First-principles data

## C-for-Si substitution at the Σ5 (210)[001] STGB of fluorite NiSi$_{2}$, one solute atom per 1.30 nm²
r²SCAN results
remark: not checked against measurements; the solute relaxes over 1 Å off that site
segregation energy from its most stable form, off the lattice sites beside an empty Si site, in bulk NiSi2 (negative if bound) (most stable site): -2.31 eV